orthorhombic yttrium orthoferrite
functional: HSEsol
theoretical smallest direct band-gap energy E$_{g}$,dir: 3.53 eV
expt.: band gap = 2.6 eV (n-type electrode)

Cs$_{2}$PdSe$_{8}$ [I4$_{1}$/acd]
functional: HSE06+D3
theoretical smallest direct band-gap energy E$_{g}$,dir: 2.09 eV